At the DFT (r2SCAN) level, CaY2Au3 (P4/mmm) shows an electronic density of states at the Fermi level N(EF) of 0.59 per eV per atom.

At the r2SCAN shifted to the HSE06 gap level, BaGa2O3S (Imm2) shows a photon energy at which the direct absorption coefficient reaches 1 μm⁻¹ of 4.48 eV, a theoretical optical absorption onset relative to Eg of 0.10 eV, a photon energy at which the direct absorption coefficient reaches 10 μm⁻¹ of 5.26 eV, a 589 nm absorption coefficient due to k-conserving transitions of 0.00 per μm and an ideal PCE at 0.5 μm absorber thickness (direct transitions only) of 0.0 %.

According to hybrid DFT (HSE06), CsYGeS3 (P21/m) has a theoretical minimum direct band gap of 1.86 eV and a theoretical band-gap energy (incl. SOC) of 1.73 eV.

According to r2SCAN+rVV10, V4SiTe8 (F-43m) has a μ_0M_s of 0.27 T and a spin polarization of the density of states at the Fermi level of 94 %.

According to DFT (r2SCAN), Sc2ZrGa (P4/mmm) has a magnitude of the Zr quadrupole coupling constant of 5.27 MHz, a highest NQR transition frequency for Zr of 1.58 MHz, a Vzz at the Ga nucleus of 1.17 ×10²¹ V/m², an asymmetry parameter of the electric field gradient at Ga of 0.00, a magnitude of the Ga quadrupole coupling constant of 4.86 MHz and a highest NQR transition frequency for Ga of 2.43 MHz.

According to DFT (r2SCAN), SrMgNiZn2 (Imm2) has a maximum ρλ over the transport axes of 16.6 ×10⁻¹⁶ Ω m².

At the hybrid DFT (HSE06) level, Rb3NiNp2O9 (P-3m1) shows a theoretical minimum direct band gap of 1.47 eV.

According to DFT (r2SCAN), SrLaON (P4/mmm) has a distance to the convex hull of 41 meV atom⁻¹, an E_coh of 5.55 eV/atom and a density ρ of 5.93 g/cc.

At the DFT (r2SCAN) level, Sc2CH2 (P-3m1) shows a NN Sc–H separation of 2.12 Å and a NN Sc–C separation of 2.30 Å.

At the DFT (r2SCAN) level, Ca2Pd4As3 (I-4m2) shows a G-modulus of 24.8 GPa, an elastic modulus (E) of 68.7 GPa, a transverse contraction ratio of 0.38, a density ρ of 6.83 g/cc, a K of 97.6 GPa and a universal anisotropy of 0.27.

At the r2SCAN+rVV10 level, RbNaSe3 (Cmc21) shows a distance to the convex hull of 24 meV atom⁻¹, an E_coh of 2.88 eV/atom and a density ρ of 3.92 g/cc.

According to r2SCAN+U, Ba2MnTiO6 (Fm-3m) has a max. atomic-sphere spin moment ms of 2.64 μB.